First-principles data

Calculations on the reaction Et2S → C4H9S* + H* (by C-H scission; Et2S = diethyl sulfide) on bare Mo(110) (1.12 nm² cell, gas at 10 Pa) with transition-state theory on optB88-vdW//r2SCAN+rVV10 (remark: r2SCAN+rVV10 missed its lab check on sticking probabilities) yield an Arrhenius activation energy for reaction from the adsorbed state (250 °C) of 0.56 eV, a log10 of the forward rate constant from the adsorbed state (s⁻¹) at 250 °C of 7.5, a base-10 logarithm of the reverse rate coefficient in s⁻¹ at 250 °C of 3.6 and a log10 of the probability of reaction per gas-surface collision at 250 °C of 0.0. With transition-state theory on HSE06-D3(BJ)//r2SCAN+rVV10, we obtain for the reaction C3H7Cl2Si* + H2 → C3H8Cl2Si + H* at a full inhibitor layer of trichloro(propyl)silane (bound by Si(nPr)Cl3 + H* → SiC3H7Cl2* + HCl; 2.7 per nm²) on amorphous Al2O3 surface with an OH density of 7.2 nm⁻² (at a gas pressure of 10 Pa, in a 1.11 nm² simulation cell) (remark: r2SCAN+rVV10 missed its lab check on layers' densities and losses; a higher saddle may lie on the way; one patch of a glass that a learned potential made; other bonds change too; the slab has a lower form) an Arrhenius activation energy for reaction from the adsorbed state (250 °C) of 2.04 eV, a log10 of the forward rate constant from the adsorbed state (s⁻¹) at 250 °C of -9.6, a base-10 logarithm of the reverse rate coefficient in s⁻¹ at 250 °C of 5.9 and a log10 of the probability of reaction per gas-surface collision at 250 °C of -21.9. With transition-state theory on optB88-vdW//r2SCAN+rVV10, we obtain for the reaction O-H* + MoF6 → O-MoF5* + HF at a full inhibitor layer of trimethoxy(propyl)silane (bound by Si(nPr)(OMe)3 + H* → SiC5H13O2* + CH4O; 2.8 per nm²), less one molecule per cell, on amorphous SiO2 surface with an OH density of 4.1 nm⁻² (at a gas pressure of 10 Pa, in a 1.45 nm² simulation cell) (remark: not checked against measurements; one patch of a glass that a learned potential made; the slab has a lower form; with estimated vibrations) an Arrhenius activation energy for reaction from the adsorbed state (400 °C) of 1.03 eV, a log10 of the forward rate constant from the adsorbed state (s⁻¹) at 400 °C of 3.4, a base-10 logarithm of the reverse rate coefficient in s⁻¹ at 400 °C of 8.0 and a log10 of the probability of reaction per gas-surface collision at 400 °C of -7.9. With transition-state theory on r2SCAN+rVV10, we obtain for the reaction SiMe2(nBu)(NMe2) → C8H20NSi* + H* (by C-H scission; SiMe2(nBu)(NMe2) = butyl(dimethylamino)dimethylsilane) on bare Cu(111) (1.48 nm² cell, gas at 10 Pa) (remark: this method missed its lab check on sticking probabilities; a lower path may exist) an Arrhenius activation energy for reaction from the adsorbed state (250 °C) of 1.03 eV, a log10 of the forward prefactor in s⁻¹ at 250 °C, with the adsorbed state as the initial state of 12.0, a log10 of the forward rate constant from the adsorbed state (s⁻¹) at 250 °C of 2.1, a base-10 logarithm of the reverse rate coefficient in s⁻¹ at 250 °C of 4.5 and a log10 of the probability of reaction per gas-surface collision at 250 °C of -5.1. Calculations on the reaction N-H* + Hf(NEtMe)4 → N-Hf(NEtMe)3* + HNEtMe (Hf(NEtMe)4 = tetrakis(ethylmethylamido)hafnium) at a full inhibitor layer of acetic acid (bound by AcOH + NH2* → C2H3O2* + NH3; 4.3 per nm²), less one molecule per cell, on amorphous Si3N4 with 4.3 NH2 and 4.3 NH per nm² (1.16 nm² cell, gas at 10 Pa) with transition-state theory on ωB97M-V//r2SCAN+rVV10 (remark: not checked against measurements; crowded by its periodic images; its edge-sharing tetrahedra may be unusually reactive; one patch of a glass that a learned potential made; the slab has a lower form; with estimated vibrations) yield an Arrhenius activation energy for reaction from the adsorbed state (250 °C) of 1.34 eV and a log10 of the forward rate constant from the adsorbed state (s⁻¹) at 250 °C of 0.1. Calculations on the reaction Ru(PhEt)(Et-chd) → Ru(PhEt)* + Et-chd* (Ru(PhEt)(Et-chd) = (1-ethyl-1,4-cyclohexadiene)(ethylbenzene)ruthenium) at a full inhibitor layer of 3-hexyne (bound by hexyne → C6H9* + ½ H2; 2.8 per nm²), less one molecule per cell, on clean TiN (100) facet (at a gas pressure of 10 Pa, in a 1.78 nm² simulation cell) with transition-state theory on r2SCAN+rVV10 (remark: not checked against measurements; a spectator ligand has slipped on or left its metal; from a constrained structure, not a true saddle; with estimated vibrations) yield an Arrhenius activation energy for reaction from the adsorbed state (250 °C) of 2.20 eV, a log10 of the forward prefactor in s⁻¹ at 250 °C, with the adsorbed state as the initial state of 13.9, a log10 of the forward rate constant from the adsorbed state (s⁻¹) at 250 °C of -7.3, a base-10 logarithm of the reverse rate coefficient in s⁻¹ at 250 °C of -12.4 and a log10 of the probability of reaction per gas-surface collision at 250 °C of -17.4. Calculations on the reaction IiPr → C9H15N2* + H* (by C-H scission; IiPr = 1,3-diisopropylimidazol-2-ylidene) on bare (0001) face of ruthenium (at a gas pressure of 10 Pa, in a 1.01 nm² simulation cell) with transition-state theory on r2SCAN+rVV10 (remark: this method missed its lab check on sticking probabilities; crowded by its periodic images) yield an Arrhenius activation energy for reaction from the adsorbed state (250 °C) of 0.52 eV, a log10 of the forward prefactor in s⁻¹ at 250 °C, with the adsorbed state as the initial state of 13.2, a log10 of the forward rate constant from the adsorbed state (s⁻¹) at 250 °C of 8.2, a base-10 logarithm of the reverse rate coefficient in s⁻¹ at 250 °C of 5.8 and a log10 of the probability of reaction per gas-surface collision at 250 °C of 0.0. With transition-state theory on optB88-vdW//r2SCAN+rVV10, we obtain for the reaction MoO2Cl2 → MoOCl2* + O* at a full inhibitor layer of 3-hexyne (bound by hexyne → C6H9* + ½ H2; 3.4 per nm²) on bare (110) face of tungsten (at a gas pressure of 10 Pa, in a 1.48 nm² simulation cell) (remark: not checked against measurements; from a constrained structure, not a true saddle; the top may be a constrained point on the way into the layer; with estimated vibrations) an Arrhenius activation energy for reaction from the adsorbed state (400 °C) of 0.58 eV, a log10 of the forward rate constant from the adsorbed state (s⁻¹) at 400 °C of 7.7, a base-10 logarithm of the reverse rate coefficient in s⁻¹ at 400 °C of -7.3 and a log10 of the probability of reaction per gas-surface collision at 400 °C of -4.8. With transition-state theory on r2SCAN+rVV10, we obtain for the reaction C5H7O2* + H2O → Hacac + OH* at a full inhibitor layer of acetylacetone (enol) (bound by Hacac + OH* → C5H7O2* + H2O; 2.8 per nm²) on wz-CoO(0001) with 5.7 bridging OH nm⁻², as a model of the native oxide on cobalt (at a gas pressure of 10 Pa, in a 1.40 nm² simulation cell) (remark: this method missed its lab check on layers' densities and losses; a higher saddle may lie on the way; a lower path may exist; includes a rearrangement of the surface; the saddle may be that of another motion) an Arrhenius activation energy for reaction from the adsorbed state (250 °C) of 1.62 eV, a log10 of the forward prefactor in s⁻¹ at 250 °C, with the adsorbed state as the initial state of 13.8 and a log10 of the forward rate constant from the adsorbed state (s⁻¹) at 250 °C of -1.9. With transition-state theory on ωB97M-V//r2SCAN+rVV10, we obtain for the reaction O-H* + Hf(NMe2)4 → O-Hf(NMe2)3* + HNMe2 (Hf(NMe2)4 = tetrakis(dimethylamido)hafnium) at a full inhibitor layer of butylphosphonic acid (bound by BuPO3H2 + OH* → PC4H10O3* + H2O; 3.3 per nm²), less one molecule per cell, on amorphous HfO2 surface with an OH density of 6.7 nm⁻² (at a gas pressure of 10 Pa, in a 1.19 nm² simulation cell) (remark: not checked against measurements; one patch of a glass that a learned potential made; with estimated vibrations) an Arrhenius activation energy for reaction from the adsorbed state (250 °C) of 0.02 eV, a log10 of the forward rate constant from the adsorbed state (s⁻¹) at 250 °C of 8.4 and a log10 of the probability of reaction per gas-surface collision at 250 °C of -0.6.